Calculated properties

hydroxylated α-cristobalite SiO2(101) (single silanols, 4.9 OH/nm²), surface O atom (bonded to Si, and to Hf of the adsorbate; 0.3 Å below the adsorbate-free surface's top heavy atom) beside the adsorbed product of the step O-Hf(NEtMe)3* + Me2NNH2 → O-Hf(NEtMe)2(NHNMe2)* + HNEtMe (earlier: Hf(NEtMe)4 binds at O-H and loses NEtMe as HNEtMe), coverage 0.61 per nm² | r2SCAN+rVV10 (remark: the product may have lower forms) | oxygen–silicon bond length: 1.59 Å | bond length between surface O and adsorbate Hf: 1.99 Å